{"compound": "free-standing (010) slab of nonpolar orthorhombic (Pbcn) Hf0.5Zr0.5O2 with 6 cation layers", "system": "1 H2O adsorbed on each side of the slab per 26 Å² cell, Hf and Zr on alternating planes, indexed to a 4.9 × 5.7 × 5.2 Å bulk cell", "method": "r²SCAN+rVV10", "remark": "not checked against measurements; it may have no barrier to the lower form; sensitive to the arrangement of H; only metastable", "⟨dM–O⟩ for μ_2-O at the higher-E_vac surface [Å]": 1.97, "average Bader charge of O bonded to 2 cations at the surface with the higher vacuum level [e]": -1.25, "⟨dM–O⟩ for μ_3-O at the higher-E_vac surface [Å]": 2.11, "average Bader charge of O bonded to 3 cations at the surface with the higher vacuum level [e]": -1.34, "average bond length d of OH with 1 cation neighbor on the higher-vacuum-level side [Å]": 2.04, "average net Bader charge of OH with 1 cation neighbor at the higher-vacuum-level surface [e]": -0.66}